{"formula": "isolated system of one neutral cobalt atom and one neutral tungsten atom", "case": "lowest-energy electronic state found", "xc": "scalar-relativistic r2SCAN", "HOMO energy at 1.3 Å [eV]": -3.85, "HOMO energy at 1.4 Å [eV]": -3.89, "HOMO energy at 1.5 Å [eV]": -3.93, "HOMO energy at 1.6 Å [eV]": -3.97, "HOMO energy at 1.8 Å [eV]": -4.02, "HOMO energy at 2 Å [eV]": -3.77}
{"formula": "isolated system of one neutral calcium atom and one neutral indium atom", "case": "lowest-energy electronic state found", "xc": "scalar-relativistic r2SCAN", "HOMO energy at 0.6 Å [eV]": -3.04, "HOMO energy at 0.7 Å [eV]": -3.67, "HOMO energy at 0.8 Å [eV]": -3.21, "HOMO energy at 0.9 Å [eV]": -2.84, "HOMO energy at 1 Å [eV]": -2.74, "HOMO energy at 1.1 Å [eV]": -2.65}